formula, space group, theory, result
Fr₂K₅O₂Br₃, I4/mmm, r2SCAN+rVV10, number of electrons in occupied 3p states per K atom 6.0; occupied K 3p band center relative to the valence band maximum -13.85 eV; number of electrons in occupied 2p states per O atom 5.4; occupied O 2p band center relative to the valence band maximum -0.40 eV; number of electrons in occupied 4p states per Br atom 5.7; occupied Br 4p band center relative to the valence band maximum -3.79 eV
NH₄La(C₂O₄)₂, P2₁/c, r2SCAN+rVV10, number of electrons in occupied 4f states per La atom 0.2; occupied La 4f band center relative to the valence band maximum -2.33 eV; number of electrons in occupied 2p states per C atom 1.9; occupied C 2p band center relative to the valence band maximum -6.27 eV; number of electrons in occupied 2p states per O atom 4.6; occupied O 2p band center relative to the valence band maximum -3.08 eV
BaPtTe, P6̄m2, r2SCAN+rVV10, number of electrons in occupied 5p states per Te atom 4.8; band center ε_5p − EF of occupied Te states -4.24 eV
orthorhombic RhF₆, -, r2SCAN+rVV10, number of electrons in occupied 4d states per Rh atom 6.1; occupied Rh 4d band center relative to the valence band maximum -4.83 eV; number of electrons in occupied 2p states per F atom 5.3; occupied F 2p band center relative to the valence band maximum -2.11 eV
Mg₄RuIrSn₂, P6̄m2, DFT-r2SCAN, number of electrons in occupied 5p states per Sn atom 3.3; band center ε_5p − EF of occupied Sn states -3.19 eV
Y₂RuB₆, Pbam, DFT-r2SCAN, number of electrons in occupied 4d states per Y atom 2.0; band center ε_4d − EF of occupied Y states -4.05 eV; number of electrons in occupied 4d states per Ru atom 7.0; band center ε_4d − EF of occupied Ru states -3.38 eV; number of electrons in occupied 2p states per B atom 2.5; band center ε_2p − EF of occupied B states -4.38 eV
Mg₂PdCu, P4/mmm, DFT-r2SCAN, number of electrons in occupied 4d states per Pd atom 9.7; band center ε_4d − EF of occupied Pd states -3.24 eV; number of electrons in occupied 3d states per Cu atom 9.9; band center ε_3d − EF of occupied Cu states -3.09 eV
Hf₃Zr₃FeAl₂, P6̄2m, DFT-r2SCAN, number of electrons in occupied 5d states per Hf atom 3.0; band center ε_5d − EF of occupied Hf states -1.59 eV; number of electrons in occupied 4d states per Zr atom 3.1; band center ε_4d − EF of occupied Zr states -1.40 eV; number of electrons in occupied 3d states per Fe atom 6.9; band center ε_3d − EF of occupied Fe states -1.92 eV